Br5 Hf1 I1 Ru1 (Cm, monoclinic) was studied in PET-MAD-S 1.6+D3(BJ) (machine-learned potential) (remark: doubtful: the cell and its end members may not have kept one structure), where its energy of mixing from HfRuI6 and HfRuBr6 in the P-31m structure equals 1.121 meV/atom. Within PET-MAD-S 1.6+D3(BJ) (machine-learned potential), Br2 Hf1 I4 Ru1 (C2/m, monoclinic) (remark: doubtful: the cell and its end members may not have kept one structure) is found to have an energy of mixing from HfRuI6 and HfRuBr6 in the P-31m structure of -2.165 meV/atom.